When a random solid solution of Mg0.938Ag0.062Te [P63mc] is calculated with r2SCAN+rVV10, the mean nearest-neighbor Mg–Te bond distance is 2.79 Å and the mean nearest-neighbor Ag–Te bond distance is 2.77 Å.
We ran DFT (r2SCAN) on a random solid solution of CoAl0.733Ga0.267 [Pm-3m] and found that its mean nearest-neighbor Co–Al bond distance is 2.46 Å and its mean nearest-neighbor Co–Ga bond distance is 2.46 Å.
We ran DFT (r2SCAN) on a random alloy of ZnSe0.109S0.891 [F-43m] and found that its mean nearest-neighbor Zn–Se bond distance is 2.43 Å and its mean nearest-neighbor Zn–S bond distance is 2.34 Å.
We ran DFT (r2SCAN) on a random solid solution of Cu2ZnSn0.25Ge0.75S4 [Pmn21] and found that its mean nearest-neighbor Sn–S bond distance is 2.42 Å and its mean nearest-neighbor Ge–S bond distance is 2.26 Å.
When a random alloy of LaSc0.75Rh0.25O3 [Pnma] is calculated with DFT (r2SCAN), the mean nearest-neighbor Sc–O bond distance is 2.10 Å and the mean nearest-neighbor Rh–O bond distance is 2.07 Å.
When a random alloy of Ti0.5Zr0.5B2 [P6/mmm] is calculated with DFT (r2SCAN), the mean nearest-neighbor Ti–B bond distance is 2.45 Å and the mean nearest-neighbor Zr–B bond distance is 2.49 Å.
We ran r2SCAN+rVV10 on a random solid solution of Sc2Te1.125S1.875 [Fddd] and found that its mean nearest-neighbor Sc–Te bond distance is 2.87 Å and its mean nearest-neighbor Sc–S bond distance is 2.61 Å.
When a random solid solution of Cu0.467Pd0.533RhO2 [R-3m] is calculated with DFT (r2SCAN), the mean nearest-neighbor Cu–O bond distance is 1.86 Å and the mean nearest-neighbor Pd–O bond distance is 1.98 Å.
We ran DFT (r2SCAN) on a random alloy of Ni0.5Zn0.5Pt [P4/mmm] and found that its ⟨d_NN(Ni–Ni)⟩ is 2.75 Å, its mean nearest-neighbor Ni–Zn bond distance is 2.77 Å, its mean nearest-neighbor Ni–Pt bond distance is 2.64 Å, its ⟨d_NN(Zn–Zn)⟩ is 2.83 Å and its mean nearest-neighbor Zn–Pt bond distance is 2.65 Å.
We ran DFT (r2SCAN) on a random solid solution of Nb3Te0.25Sb0.75 [Pm-3n] and found that its mean nearest-neighbor Nb–Te bond distance is 2.95 Å and its mean nearest-neighbor Nb–Sb bond distance is 2.95 Å.
When a random solid solution of Co0.75Cr0.25Si [P213] is calculated with DFT (r2SCAN), the ⟨d_NN(Co–Co)⟩ is 2.73 Å, the mean nearest-neighbor Co–Cr bond distance is 2.75 Å, the mean nearest-neighbor Co–Si bond distance is 2.38 Å, the ⟨d_NN(Cr–Cr)⟩ is 2.65 Å and the mean nearest-neighbor Cr–Si bond distance is 2.42 Å.
We ran r2SCAN+U on a random solid solution of Ni0.938Sn0.062O [Fm-3m] and found that its mean nearest-neighbor Ni–O bond distance is 2.11 Å and its mean nearest-neighbor Sn–O bond distance is 2.32 Å.
We ran DFT (r2SCAN) on a random solid solution of Ba3NbAsO8 [R-3m] and found that its mean nearest-neighbor Nb–O bond distance is 1.85 Å and its mean nearest-neighbor As–O bond distance is 1.70 Å.
We ran r2SCAN+rVV10 on a random solid solution of Sn0.244Ca0.756Te [Fm-3m] and found that its mean nearest-neighbor Sn–Te bond distance is 3.19 Å and its mean nearest-neighbor Ca–Te bond distance is 3.18 Å.
When a random solid solution of Zr0.875Mn0.125O2 [P21/c] is calculated with DFT (r2SCAN), the mean nearest-neighbor Zr–O bond distance is 2.16 Å and the mean nearest-neighbor Mn–O bond distance is 2.10 Å.
We ran DFT (r2SCAN) on a random solid solution of CuAl0.625In0.375S2 [I-42d] and found that its mean nearest-neighbor Al–S bond distance is 2.28 Å and its mean nearest-neighbor In–S bond distance is 2.47 Å.
When a random alloy of Bi2Sb2GeTe7 [P-3m1] is calculated with r2SCAN+rVV10, the mean nearest-neighbor Bi–Te bond distance is 3.15 Å and the mean nearest-neighbor Sb–Te bond distance is 3.09 Å.
We ran DFT (r2SCAN) on a random alloy of Gd0.875Y0.125NbO4 [C2/c] and found that its mean nearest-neighbor Gd–O bond distance is 2.39 Å and its mean nearest-neighbor Y–O bond distance is 2.37 Å.
When a random solid solution of Pb0.743Sn0.257Te [Fm-3m] is calculated with r2SCAN+rVV10, the mean nearest-neighbor Pb–Te bond distance is 3.24 Å and the mean nearest-neighbor Sn–Te bond distance is 3.19 Å.
We ran DFT (r2SCAN) on a random solid solution of MgMo0.25Cr0.75O4 [C2/m] and found that its mean nearest-neighbor Mo–O bond distance is 1.76 Å and its mean nearest-neighbor Cr–O bond distance is 1.64 Å.
We ran r2SCAN+rVV10 on a random solid solution of PbTe0.743Se0.257 [Fm-3m] and found that its mean nearest-neighbor Pb–Te bond distance is 3.23 Å and its mean nearest-neighbor Pb–Se bond distance is 3.12 Å.
We ran r2SCAN+U on a random solid solution of Ca0.625Sr0.375V4O9 [P4/n] and found that its mean nearest-neighbor Ca–O bond distance is 2.45 Å and its mean nearest-neighbor Sr–O bond distance is 2.55 Å.
We ran r2SCAN+rVV10 on a random solid solution of Hf0.63Zr0.37Se2 [P-3m1] and found that its mean nearest-neighbor Hf–Se bond distance is 2.67 Å and its mean nearest-neighbor Zr–Se bond distance is 2.69 Å.
When a random alloy of Cd0.643Mg0.357SiAs2 [I-42d] is calculated with DFT (r2SCAN), the mean nearest-neighbor Cd–As bond distance is 2.65 Å and the mean nearest-neighbor Mg–As bond distance is 2.61 Å.
We ran DFT (r2SCAN) on a random solid solution of Ti0.5Sc0.5B2 [P6/mmm] and found that its mean nearest-neighbor Ti–B bond distance is 2.44 Å and its mean nearest-neighbor Sc–B bond distance is 2.47 Å.
When a random solid solution of Fe0.25La0.75Pd3 [Pm-3m] is calculated with DFT (r2SCAN), the mean nearest-neighbor Fe–Pd bond distance is 2.81 Å and the mean nearest-neighbor La–Pd bond distance is 2.95 Å.
We ran r2SCAN+U on a random solid solution of LaV0.375Y0.625O3 [Pnma] and found that its mean nearest-neighbor V–O bond distance is 2.06 Å and its mean nearest-neighbor Y–O bond distance is 2.24 Å.
We ran DFT (r2SCAN) on a random alloy of Sc2S1.5Se1.5 [Fddd] and found that its mean nearest-neighbor Sc–S bond distance is 2.60 Å and its mean nearest-neighbor Sc–Se bond distance is 2.69 Å.
When a random solid solution of HgSe0.5Te0.5 [P3221] is calculated with r2SCAN+rVV10, the mean nearest-neighbor Hg–Se bond distance is 2.55 Å and the mean nearest-neighbor Hg–Te bond distance is 2.70 Å.
When a random solid solution of MgTi0.25Ge0.75O3 [R-3] is calculated with DFT (r2SCAN), the mean nearest-neighbor Ti–O bond distance is 1.97 Å and the mean nearest-neighbor Ge–O bond distance is 1.91 Å.
When a random solid solution of ZnSiAsP [I-42d] is calculated with DFT (r2SCAN), the mean nearest-neighbor Zn–As bond distance is 2.44 Å, the mean nearest-neighbor Zn–P bond distance is 2.37 Å, the mean nearest-neighbor Si–As bond distance is 2.35 Å and the mean nearest-neighbor Si–P bond distance is 2.27 Å.
We ran DFT (r2SCAN) on a random solid solution of Hf0.75Ti0.25O2 [P21/c] and found that its mean nearest-neighbor Hf–O bond distance is 2.14 Å and its mean nearest-neighbor Ti–O bond distance is 2.08 Å.